We ran r2SCAN meta-GGA on Fe2Zn3 (space group #139) and found that its largest local moment is 2.77 μB, its μ0M is 0.93 T, its magnitude of the spin polarisation P at the Fermi energy is 27 % and its energetic preference for ferromagnetism over the lowest-lying alternative ordering is 8 meV per magnetic atom.